Compound & Symmetry & System & Theory & Remark & Result \\
\hline
ScYO$_3$ & C2/m & neutral yttrium vacancy defect, 30-atom supercell & GGA-PBE & - & net spin moment of the cell 3 μB; largest spin moment on one atom 0.621 μB \\
Cr$_2$S$_3$ & R$\bar{3}$ & neutral chromium vacancy defect (site 2 of 3), 30-atom supercell & r2SCAN+rVV10 & doubtful: the moment doesn't fit the electron count, so bands are partly filled on this k-mesh & net spin moment of the cell 1.178 μB; largest spin moment on one atom 2.451 μB \\
SiO$_2$ & Pna2$_1$ & neutral interstitial hydrogen, 24-atom supercell & GGA-PBEsol & - & net spin moment of the cell 1 μB \\
Bi$_2$SO$_5$ & Aem2 & neutral bismuth vacancy defect (5-fold site), 32-atom supercell & r2SCAN+D3(BJ)-ATM & - & net spin moment of the cell 3 μB; largest spin moment on one atom 0.180 μB \\
WMo$_3$S$_8$ & Pmm2 & substitutional antimony impurity at the sulfur site (site 4 of 4), substituted fraction x = 1/16 & GGA-PBE & doubtful: the moment doesn't fit the electron count, so bands are partly filled on this k-mesh & net spin moment of the cell 0.859 μB; largest spin moment on one atom 0.233 μB \\
AlOCl & Pmmn & substitutional nitrogen impurity at the oxygen site, substituted fraction x = 1/8 & PBE+D3 & - & net spin moment of the cell 1 μB; largest spin moment on one atom 0.660 μB \\
LuAl$_3$N$_4$ & P3m1 & substitutional cadmium impurity at the aluminum site (site 3 of 3), 8.33% Cd substitution & PBEsol+D3 & doubtful & net spin moment of the cell 1 μB; largest spin moment on one atom 0.204 μB \\
wurtzite CdTe & P63mc & neutral Cd vacancy, 36-atom cell & GGA-PBEsol & doubtful & net spin moment of the cell 0.457 μB; largest spin moment on one atom 0.038 μB \\